rev-vdW-DF2 gives Cu(CH$_3$) adsorbed on Al/Cu-terminated η2-CuAl (001) (b < c < a axis convention) a shortest bond from adsorbate Cu to surface Al of 2.47 Å, a shortest bond from adsorbate Cu to surface Cu of 2.49 Å, a shortest bond from adsorbate C to surface Al of 2.14 Å, a Cu-C bond length within the adsorbate of 2.10 Å and a longest C-H bond length within the adsorbate of 1.12 Å.